Computed values

DFT-r2SCAN predicts that LaNb2O6 (space group C2/m) has a calculated electronic band gap of 0.00 eV. DFT-r2SCAN gives tetragonal strontium rhodium iridium boride (SrRhIrB2) (space group I-4m2) an elastic modulus c11 of 297 GPa, an elastic modulus c12 of 109 GPa, an elastic modulus c13 of 29.8 GPa, an elastic modulus c33 of 130 GPa, an elastic modulus c44 of 37.3 GPa and an elastic modulus c66 of 153 GPa. r²SCAN+U predicts that orthorhombic lithium lead manganese oxide (LiPbMnO4) (space group Imma) has an average electron effective mass of 0.42 mₑ. DFT-r2SCAN predicts that hexagonal intermetallic ScCu3Zn2 (space group P6_3/mmc) has a real dielectric function ε1(633 nm) of -10 and an optical dielectric constant (imaginary part, 633 nm) of 12. DFT-r2SCAN gives tetragonal intermetallic HfIr2Pd (space group P4/mmm) a hafnium 5d density of states at the Fermi energy per eV per hafnium atom of 0.17, an iridium 5d density of states at the Fermi energy per eV per iridium atom of 0.76 and a palladium 4d density of states at the Fermi energy per eV per palladium atom of 0.32. DFT-r2SCAN gives orthorhombic yttrium iridium germanide (Y2Ir3Ge5) (space group Ibam) an elastic modulus c11 of 235 GPa, an elastic modulus c12 of 123 GPa, an elastic modulus c13 of 118 GPa, an elastic modulus c22 of 257 GPa, an elastic modulus c23 of 109 GPa and an elastic modulus c33 of 196 GPa. DFT-r2SCAN predicts that Ti2V3B6 (space group Cmmm) has a L* (CIELAB colour) of 76, a colour parameter a* of 1, a CIELAB b* of 1 and a metric chroma C*ab of 2. r²SCAN+rVV10 gives Y2CdCl8 (space group C2/m) a volume of 24.7 Å³ per atom. DFT-r2SCAN gives orthorhombic manganese gold germanide (Mn2AuGe2) (space group Pmma) a calculated electronic band gap of 0.00 eV. r²SCAN+U predicts that monoclinic nickel palladium oxide (Ni2Pd3O8) (space group C2/m) has a net magnetization of 0.00 μB per atom. DFT-r2SCAN predicts that La2Cu2Ga3 (space group C2/m) has a volume of 20.3 Å³ per atom. DFT-r2SCAN gives orthorhombic intermetallic CaPdAl (space group Imma) an average atomic basin volume of calcium from Bader analysis of 13.7 Å3, an average atomic basin volume of palladium from Bader analysis of 27.0 Å3 and an average atomic basin volume of aluminum from Bader analysis of 17.3 Å3. DFT-r2SCAN predicts that Sr2MgIr4Ge3 (space group P-4m2) has a K0 of 129 GPa. r²SCAN+rVV10 gives orthorhombic rubidium lutetium phosphide (Rb3LuP2) (space group Ibam) a dNN(Lu–P) of 2.69 Å and a dNN(Rb–P) of 3.40 Å. DFT-r2SCAN predicts that monoclinic intermetallic Sc4Ni3 (space group C2/m) has a L* (CIELAB colour) of 75, a colour parameter a* of -1, a CIELAB b* of 5 and a metric chroma C*ab of 5. DFT-r2SCAN gives orthorhombic Ba2Sr2La2Cu6O13 (space group Fmm2) a net magnetization of 0.00 μB per atom. r²SCAN+rVV10 gives orthorhombic potassium sodium selenide (K3NaSe4) (space group Immm) an energy separation between the two highest valence bands of 0.06 eV. DFT-r2SCAN predicts that triclinic molybdenum technetium selenide (Mo2TcSe4) (space group P-1) has a formation energy per atom of -0.67 eV/atom. DFT-r2SCAN predicts that AgCrHfS4 (space group Imma) has an electron density-of-states effective mass of 0.63 mₑ, a CB effective density of states at 300 K of 1.3e+19 cm^-3, a spacing of the two lowest conduction bands in the spin channel of the CBM of 0.02 eV, a hole effective mass mp* of 0.93 mₑ, a valence-band density-of-states effective mass of 1.3 mₑ and an effective density of states at the valence band edge at 300 K of 3.7e+19 cm^-3. DFT-r2SCAN gives Ta2Ga3 (space group C2/m) a real dielectric function ε1(633 nm) of 4.2 and an optical dielectric constant (imaginary part, 633 nm) of 23. r²SCAN+U shifted to the HSE06 gap gives MgIn6WO12 (space group P-1) an index of refraction at 589 nm for light polarized 42° from the c-axis of 2.15, an index of refraction at 29° to the b-axis for a wavelength of 589 nm of 2.24 and a refractive index at 589 nm in a direction 25° from the a axis of 2.26. DFT-r2SCAN predicts that monoclinic intermetallic Sr5Al (space group C2/m) has a formation energy per atom of -0.03 eV/atom. DFT-r2SCAN gives orthorhombic RhSbSe (space group Pmn2_1) a Rh 4d PDOS per atom integrated over occupied states of 8.3, a normalized first moment of the occupied Rh 4d projected density of states about EF of -2.93 eV, a Sb 5s PDOS per atom integrated over occupied states of 1.6, a normalized first moment of the occupied Sb 5s projected density of states about EF of -9.71 eV, a Sb 5p PDOS per atom integrated over occupied states of 3.0 and a normalized first moment of the occupied Sb 5p projected density of states about EF of -3.65 eV. DFT-r2SCAN predicts that TaNbPt2 (space group Cmmm) has a real dielectric function ε1(633 nm) of -6.5 and an optical dielectric constant (imaginary part, 633 nm) of 35. r²SCAN+rVV10 predicts that MnInGaS4 (space group R3m) has a dNN(Ga–S) of 2.27 Å, a dNN(Mn–S) of 2.32 Å and a dNN(In–S) of 2.56 Å. DFT-r2SCAN gives Cs2NaCdF6 (space group Fm-3m) a R(450 nm) of 0.0 %, a R(550 nm) of 25 %, a R(633 nm) of 25 % and a R(650 nm) of 23 %. r²SCAN+U gives monoclinic copper chromium oxide (Cu2Cr2O7) (space group C2/c) a local magnetic moment on Cu of 0.50 Bohr magnetons and a local magnetic moment on Cr of -0.63 Bohr magnetons. r²SCAN+rVV10 predicts that rhombohedral actinium palladium iodide (AcPdI) (space group R-3m) has an energy separation between the two highest valence bands of 1.39 eV. DFT-HSE06 gives monoclinic lithium silver palladium oxide (LiAg3Pd3O8) (space group C2/m) a calculated minimum direct band gap of 1.42 eV, a calculated band-gap energy (incl. SOC) of 1.21 eV and a calculated minimum direct band gap with spin-orbit coupling of 1.42 eV. DFT-r2SCAN gives Co3Ni (space group P21/m) an elastic modulus c46 of 0.3 GPa. DFT-r2SCAN gives orthorhombic intermetallic TaNiAu (space group Imm2) a mean imaginary part of the interband dielectric function from 800 to 2500 nm of 20. DFT-r2SCAN predicts that orthorhombic intermetallic Mg5Pt2Ag (space group Pbam) has a formation energy per atom of -0.53 eV/atom.